DFT results

DFT (LDA) run on FePS4, free-standing 2D crystal, using the NiPS4 cell parameters finished: density of states within about 0.2 eV of the Fermi level = 0.601 states/eV per atom, spin polarisation near the Fermi level = -95.98 %, largest spin moment on one atom = 0.811 μB
DFT-PBEsol run on KSnO3 (space group P4mm, no. 99) (remark: doubtful: the average over energy may be far from the value at the Fermi level itself, and can even change the other way) finished: density of states within about 0.2 eV of the Fermi level = 0.965 states/eV per atom
AM05 run on Sr (space group Im-3m, no. 229) finished: density of states within about 0.2 eV of the Fermi level = 1.376 states/eV per atom, mean Fermi velocity = 2.668 10⁵ m/s
LDA+SOC run on MoGa (space group P213, no. 198), using the MoSi cell parameters finished: density of states within about 0.2 eV of the Fermi level = 0.648 states/eV per atom
DFT-PBEsol run on GaSn2 (space group Fm-3m) (remark: doubtful) finished: density of states within about 0.2 eV of the Fermi level = 0.589 states/eV per atom, mean Fermi velocity = 10.12 10⁵ m/s
DFT-r2SCAN run on NiCoN2Cl2 (space group Amm2, no. 38) (remark: not the ground state) finished: density of states within about 0.2 eV of the Fermi level = 0.508 states/eV per atom, spin polarisation near the Fermi level = -2.76 %, largest spin moment on one atom = 1.560 μB
LAK run on PbSiCO (space group P3m1) finished: density of states within about 0.2 eV of the Fermi level = 0.363 states/eV per atom
DFT-r2SCAN run on NiAs-type CrSb finished: density of states within about 0.2 eV of the Fermi level = 0.420 states/eV per atom, mean Fermi velocity = 5.025 10⁵ m/s, spin polarisation near the Fermi level = 70.24 %, largest spin moment on one atom = 3.272 μB; vs measured: ordered moment 2.7 μB (hexagonal, for Cr, neutron diffraction)
MS2 run on Rb2TeBrF6 (space group Fm-3m, no. 225), using the Cs2TeBrF6 cell parameters finished: density of states within about 0.2 eV of the Fermi level = 0.403 states/eV per atom
PBEsol+SOC run on TaSnPtS6 (space group P3m1, no. 156), -1% [1-100] uniaxial strain finished: density of states within about 0.2 eV of the Fermi level = 0.232 states/eV per atom
rev-vdW-DF2 run on TiNbCN (space group P4/mmm, no. 123) finished: density of states within about 0.2 eV of the Fermi level = 0.391 states/eV per atom, mean Fermi velocity = 7.049 10⁵ m/s
DFT-PBEsol run on Nb2WCrN4 (space group Amm2, no. 38), +2% (001) biaxial strain, out-of-plane dimension fixed finished: density of states within about 0.2 eV of the Fermi level = 0.392 states/eV per atom, spin polarisation near the Fermi level = 64.90 %, largest spin moment on one atom = 1.635 μB, mean in-plane stress, positive in tension = 15.12 GPa